DFT results

PH(a) → H(a) + P(a) dissociation step on the Al-terminated RuAl(100) facet by optB88-vdW//rev-vdW-DF2 (remark: not checked against measurements) -> reaction energy (each species adsorbed separately) -0.78 eV
loss of one O atom from adsorbed MoOBr₃ to the surface, forming MoBr₃* and O*, on Si-terminated Mo₃Si(110) by RPBE//rev-vdW-DF2 (remark: this method puts whole depositions too far uphill) -> reaction energy (each species adsorbed separately) -0.28 eV
a-SiO₂ with an OH site density of 4.1 sites/nm², reaction [C2F3O2]* + Mo(CO)6 → [C2F3O2]Mo(CO)5* + CO at a full inhibitor layer of CF3COOH (bound by CF3COOH + OH* → C2O2F3* + H2O; 3.4 per nm²), in-plane cell area 1.45 nm² by ωB97M-V//r²SCAN+rVV10 (remark: not checked against measurements; one patch of a glass that a learned potential made; the slab has a lower form) -> reaction energy (from the separated reactants to the adsorbed products) 0.39 eV, reaction energy (from the separated reactants to the separated products) 0.53 eV
amorphous MoO₃ surface bearing 4.1 OH groups per square nanometer, a model of the native oxide on Mo metal, reaction Hf(NMe2)4 → Hf(NMe2)3* + NMe2* (Hf(NMe2)4 = tetrakis(dimethylamido)hafnium) at a full inhibitor layer of (dimethylamino)trimethylsilane (bound by SiMe3(NMe2) + H* → SiC3H9* + C2H7N; 2.7 per nm²), in-plane cell area 1.46 nm² by optB88-vdW//r²SCAN+rVV10 (remark: not checked against measurements; a surface atom is drawn up, over an unknown barrier; one patch of a glass that a learned potential made) -> reaction energy (from the separated reactants to the adsorbed products) -0.78 eV
clean Si(001)-2×1, reaction SiHCl3(g) → SiCl3* + H* (dissociative adsorption) at neighbouring atoms of two dimers in one row (bare Si and bare Si), 2.36 nm² cell by rev-vdW-DF2//r²SCAN+rVV10 (remark: not checked against measurements; the path was followed in a higher electronic state) -> reaction energy (from the separated reactants to the product) -2.02 eV
bare Ru(0001), reaction [C4H7O]* + Hf(MeCp)2Me(OMe) → Me* + [C4H7O]Hf(MeCp)2(OMe)* (Hf(MeCp)2Me(OMe) = methoxo(methyl)bis(methylcyclopentadienyl)hafnium) at a full inhibitor layer of butanal (bound by butanal → C4H7O* + ½ H2; 3.8 per nm²), less one molecule per cell,, 1.57 nm² cell by rev-vdW-DF2//r²SCAN+rVV10 (remark: not checked against measurements) -> reaction energy (from the separated reactants to the adsorbed products) -1.33 eV
reaction Mo(N(CH3)2)4* → Mo(N(CH3)2)3* + N(CH3)2* on Mo(110) by RPBE//rev-vdW-DF2 (remark: this method puts whole depositions too far uphill) -> reaction energy (each species adsorbed separately) -2.10 eV
hydroxylated monoclinic ZrO₂(1̄11) with 4.5 bridging OH nm⁻², reaction O-[C3H9Si]* + Zr(NMe2)4 → O-Zr(NMe2)3* + [C3H9Si]NMe2 (Zr(NMe2)4 = tetrakis(dimethylamido)zirconium) at a full inhibitor layer of (dimethylamino)trimethylsilane (bound by SiMe3(NMe2) + H* → SiC3H9* + C2H7N; 3.0 per nm²), in-plane cell area 1.33 nm² by optB88-vdW//r²SCAN+rVV10 (remark: not checked against measurements) -> reaction energy (from the separated reactants to the adsorbed products) 1.71 eV, reaction energy (from the separated reactants to the separated products) -0.11 eV
CCCHO* dissociation to CCCO* + H* at the (111) surface of copper by r²SCAN+rVV10//rev-vdW-DF2 (remark: not checked against measurements) -> reaction energy (each species adsorbed separately) 0.38 eV
clean Pt(111) surface, reaction hexyne → C6H9* + H* (by C-H scission; hexyne = 3-hexyne), in-plane cell area 1.07 nm² by RPBE//r²SCAN+rVV10 (remark: not checked against measurements; its electronic state is in doubt) -> reaction energy (from the separated reactants to the adsorbed products, with the surface annealed) -0.99 eV
breakdown of CH₃C already adsorbed on Ni/Si-terminated NiSi(111) into CH₃* and adsorbed C by optB88-vdW//rev-vdW-DF2 (remark: not checked against measurements; the surface itself rearranges) -> reaction energy (each species adsorbed separately) -0.06 eV
Ir(111) with a terrace F coverage of 1.0 nm⁻², etch step *IrF4 + *F → IrF5(g) (the Ir is an adatom, and takes F from the terrace), 1.02 nm² slab cell by rev-vdW-DF2//r²SCAN+rVV10 (remark: not checked against measurements) -> reaction energy (to the adsorbed product in its lowest form found) 0.16 eV
dissociation of adsorbed CuH into adsorbed Cu and H on Al-terminated θ-CuAl₂(001) by r²SCAN+rVV10//rev-vdW-DF2 (remark: this method puts whole depositions too far uphill; the surface itself rearranges) -> reaction energy (each species adsorbed separately) 0.16 eV
reaction star-C4* → CCC* + C* on Si-terminated C54-TiSi2(111), star-C4: three bare carbon atoms around a fourth by RPBE//rev-vdW-DF2 (remark: not checked against measurements; the surface itself rearranges) -> reaction energy (each species adsorbed separately) -0.01 eV
OH(a) → H(a) + O(a) dissociation step on the Si-terminated NbSi₂(101̄2) facet by optB88-vdW//rev-vdW-DF2 (remark: not checked against measurements; the surface itself rearranges) -> reaction energy (each species adsorbed separately) -0.75 eV
amorphous Si2N2O with 1.7 NH2, 3.4 OH and 3.4 NH per nm², reaction N-H* + Ru(EtCp)2 → N-Ru(EtCp)* + EtCpH (Ru(EtCp)2 = bis(ethylcyclopentadienyl)ruthenium), 1.18 nm² cell by optB88-vdW//r²SCAN+rVV10 (remark: not checked against measurements; its edge-sharing tetrahedra may be unusually reactive; one patch of a glass that a learned potential made; the slab has a lower form) -> reaction energy (from the separated reactants to the adsorbed products) 0.30 eV, reaction energy (from the separated reactants to the separated products) 2.23 eV, reaction energy (from the separated reactants to the separated products, with the surface annealed) 1.84 eV, desorption energy of the gaseous product 1.94 eV
CH₃NC* -> CH₂NC* + H* on RhSi(011) with the MnP structure, Si-terminated, in the b < a < c setting by rev-vdW-DF2 (remark: not checked against measurements) -> reaction energy (each species adsorbed separately) 0.13 eV
reaction Mo((CH3)3CNH)(NH)* → Mo((CH3)3CNH2)N* on Mo/N-terminated β-Mo2N(001) by RPBE//rev-vdW-DF2 (remark: this method puts whole depositions too far uphill) -> reaction energy (each species adsorbed separately) 0.29 eV
the reaction AlCl* → Al* + Cl* on Al/Rh-terminated RhAl(110) by rev-vdW-DF2 (remark: this method puts whole depositions too far uphill) -> reaction energy (each species adsorbed separately) 0.78 eV
F-covered monoclinic HfO₂(1̄11), 18.3 F atoms/nm², etch step *HfF5 + HCl(g) → *HfF5-Cl + H (on 1 F) (HCl splitting its H-Cl bond), 1.31 nm² slab cell by rev-vdW-DF2//r²SCAN+rVV10 (remark: not checked against measurements; other bonds change too; the product isn't quite the equation's; the surface is metastable, as it has a lower form) -> reaction energy (from the separated reactants to the product) 0.07 eV
reaction Ta(CH3OH)N* → TaN* + CH3OH* on N-terminated ε-TaN(10-11) by rev-vdW-DF2 (remark: this method puts whole depositions too far uphill) -> reaction energy (each species adsorbed separately) -0.09 eV
Ge(001)-(2×1) with no spectator adsorbates around the reaction site, reaction GeH3* → GeH2* + H* (decomposition of an adsorbed fragment; the group's H moves to a surface Ge atom that is three or more bonds from its site, and its Ge atom bonds to a surface Ge atom that is two bonds from its site) at the two atoms of one dimer (Ge-GeH3 and Sn-H), in-plane supercell area 2.56 nm² by HSE06-D3(BJ)//r²SCAN+rVV10 (remark: not checked against measurements) -> reaction energy (to the product, at the best site found) -0.31 eV
hydrogenated amorphous silicon carbonitride (SiCN:H) with 39% H (modelled as Si36N22C28H54), reaction Si-N + H2 → Si-H + H-N of one molecule with one Si-N bond, lowest found in a search over such bonds by rev-vdW-DF2 on r²SCAN+rVV10 geometries (remark: the same calculation in r2SCAN+rVV10 missed its lab check on reaction energies; the glass is a bond-switching model) -> reaction energy (from the free gas and the empty glass, negative if favourable) -0.67 eV
reaction chain-C6* → CCCC* + C2* on Ru/Si-terminated CsCl-type RuSi(110), chain-C6: a chain of bare carbon atoms by r²SCAN+rVV10//rev-vdW-DF2 (remark: not checked against measurements; the surface itself rearranges) -> reaction energy (each species adsorbed separately) 0.88 eV